DFT results

## Ag1 In1 La6 [#187]
MACE-MPA-0 (machine-learned potential) results
lowest optical phonon at the zone centre (negative if imaginary): -47.05 cm⁻¹

## tetragonal PbTiO3 [P4mm]
GGA-PBEsol results
lowest optical phonon at the zone centre (negative if imaginary): 87.03 cm⁻¹